First-principles data

Q: What does r²SCAN with HSE06 band edges give for Mg on Al's site in Ga2AlN3 (Imm2) (in the growth that favours it most) (remark: further charges may be stable)?
A: The formation energy with Fermi level at valence band top (charge 0) is 2.09 eV and the formation energy with Fermi level at valence band top (charge -1) is 2.87 eV.

Q: What does r²SCAN with HSE06 band edges give for the H interstitial in Ga8SbAs7 (No. 216)?
A: The transition level above valence band (+1/-1) is 0.65 eV and the transition level below conduction band (+1/-1) is 0.27 eV.

Q: What does r²SCAN give for the (010) surface of Li4Si2H (Cmmm) (ending in half a plane of Li2H over Li)?
A: The work function is 2.38 eV.

Q: What does r²SCAN give for a neutral vacancy on the Al sublattice in Al7C3N3 (No. 186) (2b site (1/3, 2/3, 0.36), Al-rich conditions)?
A: The defect formation energy is 0.53 eV.